At the DFT (PBEsol) level, monoclinic PdNi2Ge2 (space group Pm) shows a density of states within about 0.2 eV of the Fermi level of 0.455 states/eV per atom, a shear modulus (Hill average) of 48.37 GPa, a Young's modulus (Hill average) of 132.5 GPa, a Poisson's ratio (Hill average) of 0.370, a longitudinal speed of sound in a polycrystal of 5.014 km/s and a transverse speed of sound in a polycrystal of 2.281 km/s.